Computed values

Crystal  Symmetry  Theory  Remark  Formation energy from the elements [eV/atom]
AlCu2Ag  R3m  optB88-vdW  -  -0.06
ZnHg4CdS6  Cm  DFT (PBEsol)  -  -0.37
Nb8N5  Cmmm  optB86b-vdW  doubtful: it includes the strain energy of another functional's geometry  -1.09
Cu4PtCo  R-3m  WC  doubtful: it includes the strain energy of another functional's geometry  0.54